First-principles data

According to HISS, Se on As's site next to a vacancy of As in zinc-blende GaAs (F-43m) (net spin 1 μB at charge +1 and 0 μB at charge 0) (remark: one charge is never the lowest (negative U); one vibration describes it poorly; such values missed their lab check) has an effective phonon energy ħΩ in charge state +1, along the +1/0 configuration coordinate of 10 meV, a S_HR in charge state 0, from the geometry of charge state +1 of 42, an effective phonon energy ħΩ in charge state 0, along the +1/0 configuration coordinate of 11 meV and a full width at half maximum of the emission band at 0 K for electron capture at charge +1 of 0.08 eV.
According to GGA-PBEsol, vacancy-assisted diffusion of substitutional W on Ta sites in rock salt tantalum carbide (Fm-3m, #225) (path: the lowest for long-range travel) (remark: not checked against measurements) has a diffusion energy barrier of 5.28 eV.
At the harmonic transition-state theory on optB88-vdW//rev-vdW-DF2 level, the reaction Ir(cod)(Cp)* → Ir(Cp)* + cod* on Ir(211) precovered with 7.7 O per nm² (1.82 nm² cell, cod: 1,5-cyclooctadiene) (remark: the same calculation in rev-vdW-DF2 missed its lab check on clean surfaces' barriers; may be too fast, as any rise to the separated fragments isn't counted) shows a log10 of the forward rate constant in s⁻¹ at 200 °C of -2.8, a log10 of the forward rate constant in s⁻¹ at 300 °C of 0.2 and a log10 of the forward rate constant in s⁻¹ at 400 °C of 2.2.
At the BEEF-vdW on rev-vdW-DF2 geometries level, an ordered monolayer of the phosphonic acid C6H7O3P (R-PO(OH)2 → RPO3H* + ½ H2, R = phenyl) on clean (100) facet of TiC (remark: not checked against measurements; a small difference, which magnifies errors) shows an energy change per molecule added on taking the packing density from 3.06 to 3.57 per nm² (negative if energy is released) of -2.1 eV and an energy change per molecule added on taking the packing density from 3.57 to 4.29 per nm² (negative if energy is released) of -0.5 eV.
At the r²SCAN level, V interstitial in a-Ru50Ti50 (seeded in the largest open-volume sites and relaxed, site-averaged) (remark: not checked against measurements; a learned potential made the glass; other atoms move most in some hops) shows an insertion energy at the transition state of the easiest hop, with respect to bulk V of 1.31 eV.
According to r2SCAN+rVV10, the band of the bend of SiH bonded to three Si (10 modes per cell) at the reacting site before the step Si-H* + Hf(MeCp)2Me(OMe) → Si-Hf(MeCp)2(OMe)* + CH4 on dimerized Si(100) slab (2×1 reconstruction, one terminal H per dimer atom) (in-plane cell area of 1.2 nm²) has an ω_harm (lowest mode of the band) of 599 cm⁻¹ and a harmonic frequency ω of the band's highest-frequency mode of 635 cm⁻¹.
At the r2SCAN+rVV10 level, the reaction CH3* → CH2* + H* (decomposition of an adsorbed fragment; the group's H moves to a surface Ge atom that is three or more bonds from its site) at the two atoms of one dimer (Ge-CH3 and Ge-H) on clean Ge(001)-(2×1) apart from the reaction site (A = 2.56 nm² per surface cell) (remark: this method missed its lab check on barriers; a lower path may exist; may be too high, as neighbouring dimers tilt alike at a saddle; other bonds change too) shows a reverse activation barrier E_a(rev) of 2.01 eV.
According to B3LYP-D4/C-PCM with no outer waters, aqueous [Ce(C7H4O3)(H2O)6]⁺ (square antiprismatic, doublet, ligand bound by 1 carboxyl O and 1 phenolic O; ligand, in any protonation state: salicylate) has a Ce–O(phenolic) bond length of 2.294 Å, a d(Ce–O_carboxyl) of 2.365 Å, a shortest bond distance between cerium and an aqua ligand of 2.604 Å and a greatest cerium–oxygen bond length to an aqua ligand of 2.664 Å.
At the rev-vdW-DF2 with HSE06 band edges level, Bi incorporated on the As sublattice in cubic Ga7AlAs8 (F-43m, #216) (ordered-alloy host, Wyckoff position 16e, coordinated by 4 Ga atoms (mean bond length 2.46 Å), elemental reservoirs) (remark: not checked against measurements) shows a defect formation energy at mid-gap of 1.35 eV and a stable charge state q at midgap E_F of 0.00 e.
At the transition-state theory on r2SCAN+rVV10 level, an individual S atom on an uncovered GaN(10-10) substrate (remark: this method missed its lab check on barriers; the search for paths was incomplete; the program warned about an electronic state; assumes that the spin changes freely along the path) shows an adatom hop rate per path along the second-easiest diffusion direction at 25 °C of 9.9e-11 s⁻¹, an adatom hop rate per path along the second-easiest diffusion direction at 100 °C of 4.9e-06 s⁻¹, an adatom hop rate per path along the second-easiest diffusion direction at 250 °C of 1.1 s⁻¹ and an adatom hop rate per path along the second-easiest diffusion direction at 400 °C of 1100 s⁻¹.
At the HISS level, Os on Al's site in wurtzite AlN (P63mc) (net spin 3 μB at charge -2 and 2 μB at charge -3) (remark: such values missed their lab check) shows a vertical photoionization energy for electron emission from charge state -3 of 1.61 eV and a vertical emission energy for radiative capture of a hole by the defect in charge state -3 of 5.00 eV.
At the r²SCAN level, an In atom (neighbours O at 2.05, 2.08, 2.09 and 2.09 Å; nearest metal Zn at 3.15 Å; 4.49 Å from the defect) at an O vacancy with one H 3.6 Å away (charge 0; as H on metal; the missing O was bonded to 1 In, 1 Ga and 1 Zn; the metals nearest to the vacant site are In at 1.9 Å, In at 2.0 Å, In at 2.1 Å, In at 3.3 Å and In at 3.8 Å) in In-Ga-Zn oxide (amorphous, 2:1:2 metal atomic ratio) (remark: a learned potential made the glass; this form is never the stable one in HSE06) shows a site-projected s spin magnetisation (PAW sphere) of 0.004 electrons, a n_p↑ − n_p↓ within the atomic PAW sphere of 0.002 electrons and a l = 2 spin population in the atom's PAW augmentation sphere of 0.001 electrons.
According to r2SCAN with semicore states, a Ga atom (bonded to 5 O at 1.89 to 2.07 Å) in am-Ga2O3 (quenched structure 7, no defects) (remark: such values missed their lab check; a learned potential made the glass) has a ⁷¹Ga QCC (C_Q) of -18.2 MHz.
According to rev-vdW-DF2, P(CH3)3 adsorbed on Al/Cu-terminated θ-CuAl2(101) (remark: this method missed its lab check) has an adsorption energy ΔE_ads (exothermic negative) of -1.22 eV and an energy of formation from CH4(g), PH3(g) and H2(g) of 0.13 eV.
According to rev-vdW-DF2//r2SCAN+rVV10, the reaction SiH2Cl* → SiH2* + Cl* (decomposition of an adsorbed fragment; the group's Cl moves to a surface Si atom that is three or more bonds from its site, and its Si atom bonds to a surface Si atom that is two bonds from its site) at the two atoms of one dimer (Si-SiH2Cl and Si-Cl) on otherwise clean Si(001)-2×1 with one P atom replacing the atom at the nearest equivalent top site not bonded to the site (A = 2.36 nm² per surface cell) (remark: r2SCAN+rVV10 missed its lab check on barriers; a state with two lone dangling bonds may have a lower, spin-polarized form; may be too high, as neighbouring dimers tilt alike at a saddle; the reference surface relaxed to a lower form) has an activation energy of 0.60 eV.
According to r2SCAN+rVV10, the band of the bend of OH bonded to Si (mixed with the Si-O stretch of OH bonded to Si; motion of the slab's own bonds; the higher in wavenumber of 2 such; one mode per cell) at the reacting site before the step O-MoCl4* + H2O → O-MoCl3(OH)* + HCl (earlier: MoCl5 binds at O-H and loses Cl as HCl) on α-cristobalite SiO2(101) with 4.9 single silanols per nm² (1.6 nm² cell) (remark: not checked against measurements) has an out-of-plane IR intensity per cell of 1.4 km/mol.